Formula, Space group, System, Theory, Remark, Result
regular N atom near the interface of nitrided SiO2 on the polar faces of 4H-SiC, -, "1.0 Å into the 4H-SiC from interface 2, the C face, (000-1), of 4H-SiC against nitrided SiO2, total charge +1, reaction: H in a bond of the channel → H on the interface's N", r2SCAN + harmonic transition-state theory, one path at one site in one model; only H's modes are counted; no tunnelling; not checked against measurements, KIE (k_H/k_D) of the reverse reaction at 125 °C 4.5; KIE (k_H/k_D) of the reverse reaction at 400 °C 2.5
amorphous indium gallium zinc oxide with an atomic ratio of In:Ga:Zn = 2:3:1, -, "Ga atom (bonded to 4 O; 3.24 Å from the defect) at an O vacancy holding two H (charge +2; as one H on metal and a hydroxyl; the missing O was bonded to 1 In and 2 Ga; nearest metals Ga at 1.8 Å, In at 2.2 Å, Ga at 2.5 Å, Ga at 3.4 Å and Ga at 3.8 Å)", DFT-r2SCAN, "not checked against measurements; a learned potential made the glass; without the cell's charged background, about 0.2 eV higher per unit of positive charge; with the core hole its sign may differ", "Ga 1s BE shift (initial state only) vs. mean Ga BE of the defect-free film 0.03 eV; Ga 1s binding energy shift in the initial-state approximation, relative to the same atom without the defect -0.09 eV"
"hydroxylated α-Al2O3(0001), with 15.3 bridging OH per nm²", -, "reaction O-H* + SnMe(NMe2)3 → O-SnMe(NMe2)2* + HNMe2 (first ligand exchange), in-plane supercell area of 1.37 nm²", HSE06-D3(BJ)//r2SCAN+rVV10, not checked against measurements; other bonds change too, overall reaction energy ΔE (isolated reactants → isolated products) -1.50 eV
gas-phase dissociative electron attachment e⁻ + Zr(NMe2)3(O2CH) → Zr(NMe2)3⁻ + O2CH, -, -, ωB97M-V//ωB97X-D3(BJ), not checked against measurements, thermochemical reaction threshold ΔE(0 K) 5.70 eV
amorphous In-Ga-Zn oxide (In:Ga:Zn = 1:3:6), -, "H atom (neighbours Ga at 1.64 Å (which has 3 O), In at 2.06 Å (5 O); nearest O at 2.52 and 2.70 Å) at an O vacancy with one H 2.8 Å away (charge 0; as H on metal; the missing O was bonded to 2 In, 1 Ga and 1 Zn; the metals nearest to the vacant site are In at 1.2 Å, Zn at 1.9 Å, Ga at 2.5 Å, In at 3.2 Å and Zn at 3.4 Å)", LAK on r2SCAN geometries, not checked against measurements; a learned potential made the glass; it may ionize in a larger cell; this form is never the stable one in HSE06, isotropic hyperfine constant A_iso of ¹H 21.2 MHz; principal ¹H hyperfine coupling constant of least magnitude 19.8 MHz; middle eigenvalue of the ¹H hyperfine matrix (ordered by magnitude) 20.0 MHz; largest-magnitude principal value of the ¹H hyperfine tensor 23.8 MHz
reaction Al(CH3)3* → Al(CH3)2* + CH3* on Al-terminated RuAl(100) precovered with 2.5 (EtCp) per nm², -, in-plane cell area 1.61 nm², harmonic transition-state theory on rev-vdW-DF2, "this method missed its lab check on clean surfaces' barriers; the barrier may be far too high, as the path may not begin at the reactant's lowest pose; the saddle has no imaginary mode on a rigid slab; the layer rearranges into a higher form than its reference, and a lower one may exist; the search may have missed a lower arrangement of the layer", log10 of the rate constant of the forward reaction in s⁻¹ at 200 °C 1.2; log10 of the rate constant of the forward reaction in s⁻¹ at 300 °C 2.8; log10 of the rate constant of the forward reaction in s⁻¹ at 400 °C 3.8
wurtzite AlN, P63mc, "Os on Al's site, net spin 1 μB at charge +2 and 0 μB at charge +1", DFT-r2SCAN, such values missed their lab check, FWHM at 0 K of the luminescence from electron capture by a centre of charge +2 0.47 eV
gaseous NiCpF, -, name: (cyclopentadienyl)fluoronickel, G0W0@ωB97X-D3(BJ)//ωB97X-D3(BJ), not checked against measurements, "ionisation energy of occupied level 7, counted from the highest, degenerate levels grouped 12.3 eV; ionisation energy of occupied level 8, counted from the highest, degenerate levels grouped 12.6 eV; ionisation energy of occupied level 9, counted from the highest, degenerate levels grouped 13.6 eV; ionisation energy of occupied level 10, counted from the highest, degenerate levels grouped 13.9 eV; ionisation energy of occupied level 11, counted from the highest, degenerate levels grouped 13.9 eV; ionisation energy of occupied level 12, counted from the highest, degenerate levels grouped 14.0 eV"
amorphous SiO2 with 4.1 OH per nm², -, "reaction O-H* + O-GeBr3* → (O)2GeBr2* + HBr (later ligand exchange; following O-H* + GeBr4 → O-GeBr3* + HBr; the grafted Ge is bonded to one O of the surface), 1.45 nm² cell", r2SCAN+rVV10, not checked against measurements; one patch of a glass that a learned potential made, "reaction energy ΔE with the products at infinite separation 0.97 eV; ΔE_r to the adsorbed state, before desorption 0.72 eV; energy of desorption of the volatile reaction product 0.25 eV"
"Ru(0001), with a quarter layer of O in hcp hollows (2×2)", -, "Si atom (in C8H20N2Si; bonded to 2 N, and to O and Ru of the surface) of reacted SiH2(NHtBu)2 (split into C8H20N2Si (on O and Ru) and 2 × H (on Ru)), coverage 0.57 per nm²", PBEsol ΔSCF on r2SCAN+rVV10 geometries, "its lab check passed, but had no case like this; other products may be lower", "Si 2p3/2 core-level binding energy (CLBE, Fermi-level reference, aligned to one measured peak) 100.51 eV"
c-elemental silicon, -, "boron–gallium defect pair (B_Si–Ga_Si), charge 0, atom: Si with 3 Si at 2.34 to 2.37 Å and 1 Ga at 2.41 Å, 2.4 Å from the defect", r2SCAN ΔSCF, "such values missed their lab check; the ground state's spin is unsure; HSE06 may give another structure; one k-point can split like atoms by about 0.3 eV; the frozen core may make Si's shifts 10 to 20% too large; less sure, as charge may have moved towards the hole", "E_B(Si 2p) − E_B(Si 2p, perfect crystal) -0.54 eV; final-state contribution to the Si 2p core-level shift relative to the perfect crystal -0.07 eV"
reaction Al(C2H5)3* + ZrCpCl3* → Al(C2H5)3Cl* + ZrCpCl2* on Al-terminated D023-ZrAl3(110), -, -, RPBE//rev-vdW-DF2, -, E_a relative to separately adsorbed reactants 0.75 eV